## B2Al2NP3 in #156
SevenNet-0 (machine-learned potential) results
volume: 13.6 Å³/atom

## Ca2C in Fm-3m
vdW-DF-cx results
volume: 20.2 Å³/atom